RPBE//r2SCAN+rVV10 gives the reaction Al* + F* + SiBr4(g) → AlBr* + SiFBr3(g) at a top Al atom (originally bonded to 3 O and 3 F) on fluorinated α-Al₂O₃(0001), θ(F) = 15.3 nm⁻² (1.37 nm² cell) (remark: not checked against measurements) a reaction energy of the ligand's uptake of 1.16 eV.